Calculated properties

* amorphous SiO2 with 4.1 OH per nm², NH3 adsorbed on a full inhibitor layer of bis(dimethylamino)dimethylsilane (bound by SiMe2(NMe2)2 + H* → SiC4H12N* + C2H7N; 2.1 per nm²), 1.45 nm² cell: ωB97M-V//r2SCAN+rVV10 (remark: r2SCAN+rVV10 missed its lab check on layers' densities and losses; one patch of a glass that a learned potential made; the slab has a lower form) adsorption energy for molecular (undissociated) adsorption, negative if favourable -0.31 eV